{"formula": "Ga4Se3S", "sg": "No. 156", "case": "neutral S-on-Se antisite defect (SSe) (site 2 of 3), under +2% of biaxial strain in the (0001) plane, 32-atom cell", "xc": "HSE06+D3(BJ)", "computed electronic gap between occupied and empty levels [eV]": 1.327}
{"formula": "BiSb3Se2Te4", "sg": "No. 1", "xc": "HSE06@PBE", "remark": "doubtful: the k-points may have missed a band edge, or a crossing of bands", "computed electronic gap between occupied and empty levels [eV]": 0.080}
{"formula": "rhombohedral BaTiO3", "sg": "No. 160", "case": "N atom occupying an O lattice site (NO), 16.7% N", "xc": "HSE03", "computed electronic gap between occupied and empty levels [eV]": 0.385, "total spin magnetic moment of the cell [μB]": 1, "largest single-site spin moment (m_max) [μB]": 0.568}
{"formula": "TaNb3P4", "sg": "C2", "case": "neutral P vacancy (site 3 of 3), 32-atom cell", "xc": "r2SCAN", "computed electronic gap between occupied and empty levels [eV]": 0.000}
{"formula": "GeSb2Se4", "sg": "No. 160", "case": "As atom occupying a Se lattice site (AsSe) (next to 3 Sb), 1 in 16", "xc": "vdW-DF-cx", "computed electronic gap between occupied and empty levels [eV]": 0.000}
{"formula": "In6As5Sb", "sg": "No. 156", "case": "Cd atom occupying an In lattice site (CdIn) (site 2 of 6), 16.7% Cd", "xc": "PBE", "computed electronic gap between occupied and empty levels [eV]": 0.000}
{"formula": "WMo3S6Se2", "sg": "P-6m2", "case": "neutral S-on-Mo antisite (site 2 of 2), 36-atom cell", "xc": "PBE+D3(BJ)", "computed electronic gap between occupied and empty levels [eV]": 0.000}
{"formula": "Sb2SeTe2", "sg": "No. 1", "case": "As atom occupying a Te lattice site (AsTe) (site 2 of 4), 1 in 12", "xc": "LDA", "computed electronic gap between occupied and empty levels [eV]": 0.000}
{"formula": "MoSTe", "sg": "No. 156", "case": "neutral S-on-Te antisite defect (STe) (site 4 of 4), 36-atom cell", "xc": "LDA", "computed electronic gap between occupied and empty levels [eV]": 0.000}
{"formula": "ReNCl4", "sg": "No. 79", "case": "neutral vacancy on the Re sublattice (VRe), 24-atom cell", "xc": "HSE06", "computed electronic gap between occupied and empty levels [eV]": 0.956, "total spin magnetic moment of the cell [μB]": 1, "largest single-site spin moment (m_max) [μB]": 0.688}
{"formula": "SnSiGe2", "sg": "P3m1", "case": "neutral Ge-on-Sn antisite (site 2 of 3), 36-atom cell", "xc": "HSE03", "remark": "doubtful: the step to a band edge, which was taken from another method's bands, may not hold here", "computed electronic gap between occupied and empty levels [eV]": 0.000}
{"formula": "Zr3Ge3N8", "sg": "No. 146", "case": "neutral vacancy on the Ge sublattice (VGe), 28-atom cell", "xc": "PBE0@PBE", "computed electronic gap between occupied and empty levels [eV]": 1.281, "total spin magnetic moment of the cell [μB]": 3.992, "largest single-site spin moment (m_max) [μB]": 0.238}